Computed values

| formula | symmetry | case | functional | remark | result |
|---|---|---|---|---|---|
| Al5 W1 | P6$_{3}$22, no. 182 | (10$\bar{1}$2) face, outer planes as cut: AlW/Al2/AlW/Al2 at depths of 0.0/0.5/1.0/1.5 Å | rev-vdW-DF2 | not checked against measurements | surface energy (at mid-range chemical potentials) 2.33 J/m2; surface energy (Al-poor limit) 2.27 J/m2; surface energy (Al-rich limit) 2.38 J/m2 |
| Co–Cd pair (neutral atoms, isolated) | - | lowest-energy state found, with respect to the isolated atoms | scalar-relativistic MP2 | not checked against measurements | interaction energy (1.6 Å apart) 11.15 eV; interaction energy (1.8 Å apart) 4.340 eV; interaction energy (2 Å apart) 1.424 eV; interaction energy (2.2 Å apart) 0.242 eV; interaction energy (2.4 Å apart) -0.163 eV |
| c-Si | - | N–F complex (N$_{\mathrm{Si}}$–F$_{\mathrm{i}}$), lowest-energy configuration for each charge state | DD-r2SCAN | - | relaxation volume (charge 0) -9.6 Å³; slope of the formation energy with tensile biaxial strain in the (001) plane (charge 0, minimum over orientations) 62 meV/%; slope of the formation energy with tensile biaxial strain in the (001) plane (charge 0, maximum over orientations) 102 meV/%; slope of the formation energy with tensile strain under uniaxial stress along [110] (charge 0, minimum over orientations) -87 meV/%; slope of the formation energy with tensile strain under uniaxial stress along [110] (charge 0, maximum over orientations) 145 meV/% |
| Te_S in free-standing monolayer 1T-SnS$_{2}$ | - | - | HSE06 | a further charge may be stable | most stable charge with Fermi level in mid gap 0.00 e; highest stable charge 2 e; lowest stable charge 0.00 e |
| gas-phase reaction Te(NiPr2)2 → Te(NHiPr)(NiPr2) + propene | - | - | PBE0-D3(BJ) | not checked against measurements | reaction enthalpy at 298 K 70.6 kJ/mol; reaction entropy at 298 K and 1 bar 196 J/(mol K) |
| SiO$_{2}$(101) (α-cristobalite, single SiOH: 4.9 nm⁻²) | - | O atom (in C9H24HfN3O3; bonded to H and O) of the adsorbed product of the step O-Hf(NEtMe)3* + O3 → O-Hf(NEtMe)2(NMeCHMe-OOOH)* (earlier: Hf(NEtMe)4 binds at O-H and loses NEtMe as HNEtMe), areal coverage of 0.61 per square nanometer | r2SCAN ΔSCF on r2SCAN+rVV10 geometries | its lab check passed, but had no case like this; the product may have lower forms; less sure, as electrons probably drifted into a level that the hole pulls down | core-level O 1s binding energy (from the vacuum level of the adsorbate-free surface, calibrated to one measured line) 539.70 eV; core-level O 1s binding-energy shift (relative to the substrate's own line) 1.73 eV; final-state (screening) part of the O 1s shift (relative to the substrate's own line) -0.35 eV |
| the reaction WCl6* + SiI3* → WCl5* + SiClI3* on Si-terminated tetragonal WSi2(112) | - | - | optB88-vdW//rev-vdW-DF2 | this method puts whole depositions too far uphill; an adsorbate has partly split | reaction energy (each species adsorbed separately) -0.23 eV |
| atomic O adsorbed on bare diamond(100), with symmetric dimers (2×1) | - | surface concentration 0.99E14 cm-2 | RPBE-D3//r2SCAN+rVV10 | the same calculation in r2SCAN+rVV10 missed its lab check | adsorption energy (negative if bound) -5.00 eV; adsorption energy (against half a free O2 molecule) -2.10 eV |